Simulation summary

[DFT (r2SCAN)] Cu2O (Cmcm): formation energy = -0.39 eV atom⁻¹ [experiment: Cu2O (cuprite, Pn-3m): formation enthalpy = -168.6 kJ/mol, or -0.5825 eV/atom (298 K)]
[DFT (PBE)] Co2Ti2NiCuAl6 (Pmm2) (remark: doubtful: it includes the strain energy of another functional's geometry): formation energy = -0.36 eV atom⁻¹
[DFT (LDA)] CrHfF6 (Fm-3m) (remark: doubtful: it includes the strain energy of another functional's geometry): formation energy = -3.34 eV atom⁻¹
[vdW-DF-cx] MoTaSe4 (P-6m2): formation energy = -0.76 eV atom⁻¹
[DFT (r2SCAN)] MnS₂ (manganese disulfide) (Fd3̄m) (remark: doubtful: it includes the strain energy of another functional's geometry): formation energy = -0.81 eV atom⁻¹ [experiment: MnS2 (hauerite, Pa-3): formation enthalpy = -223.8 kJ/mol (298 K)]
[PW91] TaCrN₂ (P3̄m1) (remark: doubtful: it includes the strain energy of another functional's geometry): formation energy = -0.88 eV atom⁻¹
[LAK] CsScHf₂O₆ (Amm2) (remark: doubtful: it includes the strain energy of another functional's geometry): formation energy = -3.39 eV atom⁻¹
[DFT (PBEsol)] ordered Ge₀.₈₇₅Sn₀.₁₂₅ (P3m1): formation energy = 0.04 eV atom⁻¹
[PBE+U] Ba₄La₂Fe₆O₁₃ (Fmmm): formation energy = -2.44 eV atom⁻¹
[PBE+D3(BJ)] NbSnS₂Se₂ (P3m1): formation energy = -0.55 eV atom⁻¹
[rev-vdW-DF2] Ag2PbSbI (P3m1): formation energy = -0.12 eV atom⁻¹
[r2SCAN+rVV10] ReWS3Te (P3m1) (remark: doubtful: it includes the strain energy of another functional's geometry): formation energy = -0.42 eV atom⁻¹
[DFT (r2SCAN)] LaRu₂P₂ (I4/mmm) (remark: doubtful: it includes the strain energy of another functional's geometry): formation energy = -1.14 eV atom⁻¹
[PBE+U] Na₃Li₂CrO₄ (Pmn2₁): formation energy = -1.83 eV atom⁻¹
[DFT (PBE)] Y₂GaN₃ (Cm): formation energy = -1.12 eV atom⁻¹
[DFT (PBEsol)] HfTaZr₂Si₄ (Pmmm): formation energy = -0.51 eV atom⁻¹
[DFT (r2SCAN)] ordered Hf₀.₂₅Ti₀.₇₅Se₂ (P4̄3m): formation energy = -0.95 eV atom⁻¹
[DFT (PBEsol)] Na₂V₃Cl₈ (R3̄m) (remark: not the ground state): formation energy = -1.63 eV atom⁻¹
[DFT (LDA)] Nb₂Se₅ (I4/mmm): formation energy = -0.20 eV atom⁻¹
[PBE+U] Co₂HfO₅ (Cmcm): formation energy = -2.19 eV atom⁻¹
[MACE-MPA-0 (machine-learned potential)] Ba₃Ti₂SnO₉ (Cmmm): formation energy = -2.92 eV atom⁻¹
[DFT (r2SCAN)] GeSiCSn (P3m1) (remark: doubtful: it includes the strain energy of another functional's geometry): formation energy = 0.37 eV atom⁻¹
[SevenNet-0 (machine-learned potential)] MgTiO₃ (magnesium metatitanate) (C2/m): formation energy = -2.95 eV atom⁻¹ [experiment: MgTiO3 (geikielite, rhombohedral, R-3): formation enthalpy = -1573 kJ/mol (298 K)]
[DFT (PBEsol)] AlGaNAs (Cm), Cm order with 56% unlike pairs: formation energy = -0.35 eV atom⁻¹
[DFT (PBE)] Pb₂SnTiO₆ (P4/mmm): formation energy = -1.79 eV atom⁻¹
[DFT (PBEsol)] ScAl₃O₆ (Pm): formation energy = -3.03 eV atom⁻¹
[DFT (PBE)] Mn₂AlO₄ (Imma): formation energy = -1.98 eV atom⁻¹
[PET-OMat-S (machine-learned potential)] MnZnTe2 (R3m) (remark: not the ground state): formation energy = -0.29 eV atom⁻¹
[SevenNet-l3i5+D3(BJ) (machine-learned potential)] ordered In₀.₂₅Ga₀.₇₅Se (P3m1): formation energy = -0.52 eV atom⁻¹
[DFT (LDA)] LaAuGa₃ (I4̄m2): formation energy = -0.68 eV atom⁻¹
[PBE+D3] Rb₂PbO₃ (Cmcm): formation energy = -1.34 eV atom⁻¹
[rVV10] Mo2SeTe3 (P3m1): formation energy = -0.26 eV atom⁻¹